Computed values

| Crystal | Space group | Case | Theory | Result |
|---|---|---|---|---|
| (100) Ag₅O₄PTe surface | P4/nmm, #129 | 2 Ag termination above O | r²SCAN | surface energy σ 0.44 J m-2 |
| (010) B₃Cd₄O₁₀Y surface | Cm, #8 | O termination above B, from the bulk band edges | HSE06 | CBM depth below vacuum 5.57 eV |